First-principles data

Crystal & Space group & Functional & Result & observed \\
\hline
Cd$_2$PdK$_2$Cl$_8$ & C2/m & hybrid DFT (HSE06) & crystal density 3.294 g/cm³; cell parameter along the b axis 6.746 angstrom; c lattice constant 9.207 angstrom; angle between the a and c axes of the conventional cell 106.2 degrees; average bond length from Cd to its 2 closest atoms 2.463 angstrom & - \\
Ag$_3$Pt$_2$Sc$_2$Hf & Amm2 & DFT (r2SCAN) & crystal density 10.81 g/cm³; average distance from each atom to its closest neighbor 2.766 angstrom; lattice parameter a 3.260 angstrom; cell parameter along the b axis 12.64 angstrom; c lattice constant 7.323 angstrom; average bond length from Sc to its 12 closest atoms 3.008 angstrom & - \\
Al$_4$Co$_3$FeMn$_4$ & I4mm & DFT-PBEsol & crystal density 6.868 g/cm³; average distance from each atom to its closest neighbor 2.390 angstrom; lattice parameter a 3.909 angstrom; c lattice constant 17.73 angstrom; average bond length from Fe to its 8 closest atoms 2.445 angstrom; average bond length from Co to its 8 closest atoms 2.434 angstrom & - \\
Ni$_2$RhSc$_3$Si$_3$ & Amm2 & DFT (r2SCAN) & crystal density 5.387 g/cm³; average distance from each atom to its closest neighbor 2.534 angstrom; lattice parameter a 3.880 angstrom; cell parameter along the b axis 10.87 angstrom; c lattice constant 6.425 angstrom; average bond length from Si to its 9 closest atoms 2.603 angstrom & - \\
Nb$_3$Ta$_2$Ge & Cmmm & DFT (r2SCAN) & crystal density 11.28 g/cm³; average distance from each atom to its closest neighbor 2.807 angstrom; lattice parameter a 4.480 angstrom; cell parameter along the b axis 13.54 angstrom; c lattice constant 3.464 angstrom; average bond length from Nb to its 8 closest atoms 2.838 angstrom & - \\
Fe$_4$As$_4$Te$_3$Se & P1 & DFT (r2SCAN) & crystal density 7.826 g/cm³; average distance from each atom to its closest neighbor 2.383 angstrom; lattice parameter a 6.046 angstrom; cell parameter along the b axis 6.139 angstrom; c lattice constant 6.164 angstrom; average bond length from Te to its 4 closest atoms 2.584 angstrom & - \\
Ni$_4$CuTi & R3m & DFT (r2SCAN) & crystal density 8.260 g/cm³; average distance from each atom to its closest neighbor 2.430 angstrom; lattice parameter a 4.624 angstrom; c lattice constant 11.28 angstrom; average bond length from Cu to its 6 closest atoms 2.305 angstrom; average bond length from Ni to its 6 closest atoms 2.408 angstrom & - \\
Al$_2$GaInS$_4$Se$_2$ & Cm & HSE06+D3 & crystal density 3.892 g/cm³; average distance from each atom to its closest neighbor 2.313 angstrom; lattice parameter a 19.58 angstrom; cell parameter along the b axis 3.771 angstrom; c lattice constant 6.066 angstrom; angle between the a and c axes of the conventional cell 91.17 degrees & - \\
RhNi$_5$Pt$_4$Co$_4$ & Pm & DFT-PBEsol & crystal density 13.65 g/cm³; average distance from each atom to its closest neighbor 2.519 angstrom; lattice parameter a 4.526 angstrom; cell parameter along the b axis 2.612 angstrom; c lattice constant 14.61 angstrom; angle between the a and c axes of the conventional cell 95.97 degrees & - \\
Sc$_3$YO$_6$ & Pmn2$_1$ & DFT (r2SCAN) & crystal density 4.801 g/cm³; average distance from each atom to its closest neighbor 2.123 angstrom; lattice parameter a 3.118 angstrom; cell parameter along the b axis 5.728 angstrom; c lattice constant 12.38 angstrom; average bond length from Sc to its 7 closest atoms 2.250 angstrom & - \\
TiLiNaTeO$_6$ & R3 & hybrid DFT (HSE06) & crystal density 4.150 g/cm³; average distance from each atom to its closest neighbor 1.945 angstrom; lattice parameter a 5.161 angstrom; c lattice constant 15.68 angstrom; average bond length from Na to its 6 closest atoms 2.405 angstrom; average bond length from Li to its 6 closest atoms 2.486 angstrom & - \\
Ti$_6$PbSrO$_{14}$ & Pm & DFT (r2SCAN) & crystal density 4.974 g/cm³; average distance from each atom to its closest neighbor 1.910 angstrom; lattice parameter a 6.628 angstrom; cell parameter along the b axis 3.814 angstrom; c lattice constant 10.75 angstrom; angle between the a and c axes of the conventional cell 98.00 degrees & - \\
K$_2$SBr$_3$Cl$_3$ & Fmm2 & hybrid DFT (HSE06) & crystal density 2.881 g/cm³; average distance from each atom to its closest neighbor 2.641 angstrom; lattice parameter a 10.09 angstrom; cell parameter along the b axis 10.22 angstrom; c lattice constant 10.21 angstrom; average Cl nearest-neighbor distance 2.302 angstrom & - \\
Zn$_6$Au$_3$AgRh$_2$ & I4mm & DFT (r2SCAN) & crystal density 12.11 g/cm³; average distance from each atom to its closest neighbor 2.645 angstrom; lattice parameter a 4.241 angstrom; c lattice constant 19.78 angstrom; average bond length from Au to its 14 closest atoms 2.906 angstrom; average bond length from Ag to its 14 closest atoms 2.902 angstrom & - \\
SnGe$_2$Si$_3$C$_2$ & Pm & DFT (r2SCAN) & crystal density 4.426 g/cm³; average distance from each atom to its closest neighbor 2.010 angstrom; lattice parameter a 6.154 angstrom; cell parameter along the b axis 3.508 angstrom; c lattice constant 6.471 angstrom; angle between the a and c axes of the conventional cell 91.53 degrees & - \\
PbZr$_2$Sr$_2$BaO$_9$ & P3m1 & hybrid DFT (HSE06) & crystal density 6.412 g/cm³; average distance from each atom to its closest neighbor 2.235 angstrom; lattice parameter a 5.905 angstrom; c lattice constant 7.257 angstrom; average bond length from Ba to its 12 closest atoms 2.974 angstrom; average bond length from Sr to its 12 closest atoms 2.948 angstrom & - \\
Ag2ZnSiSe2Te2 & Fmm2 & hybrid DFT (HSE06) & crystal density 5.502 g/cm³; average distance from each atom to its closest neighbor 2.480 angstrom; lattice parameter a 8.145 angstrom; cell parameter along the b axis 8.449 angstrom; c lattice constant 12.67 angstrom; average bond length from Ag to its 4 closest atoms 2.718 angstrom & - \\
scheelite-type lutetium orthovanadate & - & hybrid DFT (HSE06) & crystal density 7.005 g/cm³; average distance from each atom to its closest neighbor 1.815 angstrom; lattice parameter a 4.982 angstrom; c lattice constant 11.07 angstrom; average bond length from Lu to its 8 closest atoms 2.339 angstrom & LuVO4 (zircon type, I41/amd): density 6.23 g/cm³ \\
Al$_{10}$Ru$_2$NbTaTi$_2$ & I4/mmm & DFT (r2SCAN) & crystal density 5.716 g/cm³; average distance from each atom to its closest neighbor 2.690 angstrom; lattice parameter a 5.387 angstrom; c lattice constant 16.85 angstrom; average bond length from Ta to its 12 closest atoms 2.822 angstrom; average bond length from Nb to its 12 closest atoms 2.826 angstrom & - \\
Ag$_5$CuAu$_2$ & I4/mmm & DFT (r2SCAN) & crystal density 12.42 g/cm³; average distance from each atom to its closest neighbor 2.853 angstrom; lattice parameter a 5.706 angstrom; c lattice constant 8.188 angstrom; average bond length from Cu to its 12 closest atoms 2.867 angstrom; average bond length from Ag to its 12 closest atoms 2.867 angstrom & - \\
AuIn$_3$ & Fm$\bar{3}$m & DFT (r2SCAN) & crystal density 9.518 g/cm³; average distance from each atom to its closest neighbor 3.130 angstrom; lattice parameter a 7.229 angstrom; average bond length from Au to its 8 closest atoms 3.130 angstrom; average bond length from In to its 8 closest atoms 3.130 angstrom & - \\
Nb$_2$FeBa$_3$O$_9$ & P$\bar{3}$m1 & DFT-PBEsol & crystal density 6.609 g/cm³; average distance from each atom to its closest neighbor 2.160 angstrom; lattice parameter a 5.734 angstrom; c lattice constant 7.038 angstrom; average bond length from Nb to its 6 closest atoms 2.005 angstrom & - \\
CaLa2RhS6 & R-3 & DFT (r2SCAN) & crystal density 4.421 g/cm³; average distance from each atom to its closest neighbor 2.515 angstrom; lattice parameter a 7.185 angstrom; c lattice constant 15.45 angstrom; average S nearest-neighbor distance 2.379 angstrom & - \\
AlIn$_5$As$_4$P$_2$ & P1 & hybrid DFT (HSE06) & crystal density 5.037 g/cm³; average distance from each atom to its closest neighbor 2.513 angstrom; lattice parameter a 7.274 angstrom; cell parameter along the b axis 7.285 angstrom; c lattice constant 8.084 angstrom; average bond length from As to its 4 closest atoms 2.603 angstrom & - \\